r²SCAN predicts that monoclinic CuPdP2O7 in C2/c, #15 has a rms displacement at 298 K (P, a) of 0.069 Å, a rms displacement at 298 K (P, b) of 0.081 Å, a rms displacement at 298 K (P, c) of 0.073 Å, a rms displacement at 298 K (O, a) of 0.086 Å, a rms displacement at 298 K (O, b) of 0.109 Å and a rms displacement at 298 K (O, c) of 0.100 Å. r²SCAN predicts that alpha-Sr2Cu(BO3)2 has a rms displacement at 298 K (Sr, a) of 0.097 Å, a rms displacement at 298 K (Sr, b) of 0.083 Å, a rms displacement at 298 K (Sr, c) of 0.088 Å, a rms displacement at 298 K (Cu, a) of 0.090 Å, a rms displacement at 298 K (Cu, b) of 0.073 Å and a rms displacement at 298 K (Cu, c) of 0.079 Å. r²SCAN predicts that orthorhombic La2(SeO3)3 (lanthanum selenite) in Pnma, #62 has a rms displacement at 298 K (La, a) of 0.081 Å, a rms displacement at 298 K (La, b) of 0.098 Å, a rms displacement at 298 K (La, c) of 0.080 Å, a rms displacement at 298 K (Se, a) of 0.094 Å, a rms displacement at 298 K (Se, b) of 0.085 Å and a rms displacement at 298 K (Se, c) of 0.092 Å. r²SCAN gives Ni4B3 in C2/c a rms displacement at 298 K (Ni, a) of 0.065 Å, a rms displacement at 298 K (Ni, b) of 0.063 Å, a rms displacement at 298 K (Ni, c) of 0.072 Å, a rms displacement at 298 K (B, a) of 0.068 Å, a rms displacement at 298 K (B, b) of 0.076 Å and a rms displacement at 298 K (B, c) of 0.074 Å. r2SCAN+U gives monoclinic Ga2V2O7 in C2/c, #15 a rms displacement at 298 K (Ga, a) of 0.087 Å, a rms displacement at 298 K (Ga, b) of 0.075 Å, a rms displacement at 298 K (Ga, c) of 0.083 Å, a rms displacement at 298 K (V, a) of 0.082 Å, a rms displacement at 298 K (V, b) of 0.080 Å and a rms displacement at 298 K (V, c) of 0.083 Å. r²SCAN predicts that rhombohedral AgHg3SbO6 in R-3c, #167 has a rms displacement at 298 K (O, c) of 0.129 Å and a rms displacement at 298 K (O, perpendicular to c) of 0.113 Å. r2SCAN+rVV10 gives ZnInAsTe in R3m a rms displacement at 298 K (Zn, c) of 0.121 Å, a rms displacement at 298 K (Zn, perpendicular to c) of 0.126 Å, a rms displacement at 298 K (In, c) of 0.117 Å, a rms displacement at 298 K (In, perpendicular to c) of 0.113 Å, a rms displacement at 298 K (As, c) of 0.108 Å and a rms displacement at 298 K (As, perpendicular to c) of 0.105 Å. r²SCAN gives orthorhombic BiCuO3 in Pnma, #62 a rms displacement at 298 K (Bi, a) of 0.084 Å, a rms displacement at 298 K (Bi, b) of 0.078 Å, a rms displacement at 298 K (Bi, c) of 0.092 Å, a rms displacement at 298 K (Cu, a) of 0.083 Å, a rms displacement at 298 K (Cu, b) of 0.072 Å and a rms displacement at 298 K (Cu, c) of 0.096 Å. r²SCAN gives tetragonal ordered Hg0.5Cd0.25Zn0.25S in I-42m, #121 a rms displacement at 298 K (Hg, c) of 0.162 Å, a rms displacement at 298 K (Hg, perpendicular to c) of 0.167 Å, a rms displacement at 298 K (Cd, c) of 0.137 Å, a rms displacement at 298 K (Cd, perpendicular to c) of 0.134 Å, a rms displacement at 298 K (Zn, c) of 0.119 Å and a rms displacement at 298 K (Zn, perpendicular to c) of 0.122 Å. r²SCAN predicts that triclinic Cu2C3S3 in P-1, #2 has a rms displacement at 298 K (Cu, a) of 0.150 Å, a rms displacement at 298 K (Cu, b) of 0.166 Å, a rms displacement at 298 K (Cu, c) of 0.111 Å, a rms displacement at 298 K (C, a) of 0.121 Å, a rms displacement at 298 K (C, b) of 0.086 Å and a rms displacement at 298 K (C, c) of 0.081 Å. r²SCAN gives orthorhombic Ru7IrO16 in Immm, #71 a rms displacement at 298 K (Ru, a) of 0.049 Å, a rms displacement at 298 K (Ru, b) of 0.050 Å, a rms displacement at 298 K (Ru, c) of 0.045 Å, a rms displacement at 298 K (Ir, a) of 0.047 Å, a rms displacement at 298 K (Ir, b) of 0.046 Å and a rms displacement at 298 K (Ir, c) of 0.042 Å. r²SCAN gives tetragonal CdGeN2 (cadmium germanium nitride) in I-42d, #122 a rms displacement at 298 K (Cd, c) of 0.088 Å, a rms displacement at 298 K (Cd, perpendicular to c) of 0.074 Å, a rms displacement at 298 K (Ge, c) of 0.059 Å, a rms displacement at 298 K (Ge, perpendicular to c) of 0.058 Å, a rms displacement at 298 K (N, c) of 0.075 Å and a rms displacement at 298 K (N, perpendicular to c) of 0.069 Å. r²SCAN predicts that tetragonal ordered ZnSn0.5Ge0.5P2 in I-4, #82 has a rms displacement at 298 K (Zn, c) of 0.097 Å, a rms displacement at 298 K (Zn, perpendicular to c) of 0.097 Å, a rms displacement at 298 K (Sn, c) of 0.083 Å, a rms displacement at 298 K (Sn, perpendicular to c) of 0.085 Å, a rms displacement at 298 K (Ge, c) of 0.079 Å and a rms displacement at 298 K (Ge, perpendicular to c) of 0.082 Å. r²SCAN predicts that monoclinic Ba4Ga2O7 in P21/c, #14 has a rms displacement at 298 K (Ba, a) of 0.120 Å, a rms displacement at 298 K (Ba, b) of 0.104 Å, a rms displacement at 298 K (Ba, c) of 0.118 Å, a rms displacement at 298 K (Ga, a) of 0.082 Å, a rms displacement at 298 K (Ga, b) of 0.078 Å and a rms displacement at 298 K (Ga, c) of 0.088 Å. r²SCAN gives rhombohedral Ba6SrZr(BO3)6 in R-3, #148 a rms displacement at 298 K (B, c) of 0.083 Å, a rms displacement at 298 K (B, perpendicular to c) of 0.087 Å, a rms displacement at 298 K (O, c) of 0.098 Å and a rms displacement at 298 K (O, perpendicular to c) of 0.106 Å. r²SCAN gives Tb2FeC4 in Ibam a rms displacement at 298 K (Tb, a) of 0.067 Å, a rms displacement at 298 K (Tb, b) of 0.070 Å, a rms displacement at 298 K (Tb, c) of 0.062 Å, a rms displacement at 298 K (Fe, a) of 0.055 Å, a rms displacement at 298 K (Fe, b) of 0.080 Å and a rms displacement at 298 K (Fe, c) of 0.060 Å. r²SCAN gives orthorhombic YAuAl in Pnma, #62 a rms displacement at 298 K (Al, a) of 0.103 Å, a rms displacement at 298 K (Al, b) of 0.082 Å and a rms displacement at 298 K (Al, c) of 0.082 Å. r²SCAN gives orthorhombic LiInF4 in Pbcn, #60 a rms displacement at 298 K (Li, a) of 0.123 Å, a rms displacement at 298 K (Li, b) of 0.116 Å, a rms displacement at 298 K (Li, c) of 0.112 Å, a rms displacement at 298 K (In, a) of 0.074 Å, a rms displacement at 298 K (In, b) of 0.083 Å and a rms displacement at 298 K (In, c) of 0.078 Å. r2SCAN+rVV10 gives monoclinic ordered Cd0.5Zn0.5Te0.5Se0.5 in Cc, #9 a rms displacement at 298 K (Cd, a) of 0.136 Å, a rms displacement at 298 K (Cd, b) of 0.139 Å, a rms displacement at 298 K (Cd, c) of 0.141 Å, a rms displacement at 298 K (Zn, a) of 0.129 Å, a rms displacement at 298 K (Zn, b) of 0.131 Å and a rms displacement at 298 K (Zn, c) of 0.126 Å. r2SCAN+rVV10 gives Ba2CaP2 in P21/c a rms displacement at 298 K (P, a) of 0.129 Å, a rms displacement at 298 K (P, b) of 0.124 Å and a rms displacement at 298 K (P, c) of 0.117 Å. r2SCAN+U predicts that triclinic Sr3LaMn2W2O12 in P1, #1 has a rms displacement at 298 K (Mn, a) of 0.077 Å, a rms displacement at 298 K (Mn, b) of 0.075 Å, a rms displacement at 298 K (Mn, c) of 0.074 Å, a rms displacement at 298 K (W, a) of 0.060 Å, a rms displacement at 298 K (W, b) of 0.061 Å and a rms displacement at 298 K (W, c) of 0.060 Å. r2SCAN+U gives triclinic FeSc2VO6 in P1, #1 a rms displacement at 298 K (V, a) of 0.063 Å, a rms displacement at 298 K (V, b) of 0.063 Å, a rms displacement at 298 K (V, c) of 0.065 Å, a rms displacement at 298 K (O, a) of 0.072 Å, a rms displacement at 298 K (O, b) of 0.075 Å and a rms displacement at 298 K (O, c) of 0.078 Å. r²SCAN predicts that hexagonal TiAs (titanium arsenide) in P63/mmc, #194 has a rms displacement at 298 K (Ti, c) of 0.066 Å, a rms displacement at 298 K (Ti, perpendicular to c) of 0.078 Å, a rms displacement at 298 K (As, c) of 0.068 Å and a rms displacement at 298 K (As, perpendicular to c) of 0.066 Å. r2SCAN+rVV10 gives monoclinic SrHfTe3 in C2/m, #12 a rms displacement at 298 K (Sr, a) of 0.130 Å, a rms displacement at 298 K (Sr, b) of 0.120 Å, a rms displacement at 298 K (Sr, c) of 0.137 Å, a rms displacement at 298 K (Hf, a) of 0.110 Å, a rms displacement at 298 K (Hf, b) of 0.102 Å and a rms displacement at 298 K (Hf, c) of 0.129 Å.